Computed values

CaZn5Se2Te4 (space group P3m1, #156) by DFT (PBEsol) => computed lowest direct bandgap 0.676 eV
SiSn (space group P-3m1), -1% uniaxial strain along [11-20] by PBE0 (remark: doubtful) => computed lowest direct bandgap 1.536 eV
CO (space group Pnma) by PBE0-1/3 => computed lowest direct bandgap 9.446 eV
C8H18N2O4 (space group C2/m, #12) by SevenNet-0+D3(BJ) (machine-learned potential) => formation energy from the elements -0.5 eV atom⁻¹